{"compound": "Ag3Cu3O2", "space_group": "P1", "method": "vdW-DF-cx", "remark": "doubtful: it includes the strain energy of another functional's geometry", "mixing enthalpy with respect to P-31m Ag3O and P-31m Cu3O [meV atom⁻¹]": 28.02}